Computed values

formula & system & method & remark & log₁₀[k$_∞$(100 °C)/(cm³ molec⁻¹ s⁻¹)] & log₁₀[k$_∞$(200 °C)/(cm³ molec⁻¹ s⁻¹)] & log₁₀[k$_∞$(300 °C)/(cm³ molec⁻¹ s⁻¹)] & log₁₀[k$_∞$(400 °C)/(cm³ molec⁻¹ s⁻¹)] \\
\hline
gas-phase reaction Ru(C2H5)Cp(CO) + Si(OH)3(Si(OH)3) → Ru(Si(OH)3)2(C2H5)Cp(CO) & second reactant: a molecular model of an oxygen vacancy, which is an Si-Si bond; surface modeled: silica & transition-state theory with Eckart tunneling on PBE0-D3(BJ)//ωB97X-D3(BJ) & not checked against measurements & -26.8 & -24.9 & -23.5 & -22.6 \\
the gas-phase ligand exchange Ru(EtCp)(dmpd) + Al(CH3)3 → Ru(dmpd)(CH3) + Al(EtCp)(CH3)2 & dmpd: 2,4-dimethylpentadienyl & transition-state theory with Eckart tunneling on r²SCAN-D4//ωB97X-D3(BJ) & not checked against measurements; in ωB97M-V at 300 °C it's limited by the products' separation, so only an upper bound & -39.6 & -32.9 & -28.5 & -25.5 \\